Computed values

Q: What does optB88-vdW give for the (110) Sr3CaZn2 surface [P4/mmm] (8.2 Å film) (remark: doubtful)?
A: The near-Fermi-level density of states (DOS, window half-width ≈ 0.2 eV) is 0.881 states/eV per atom.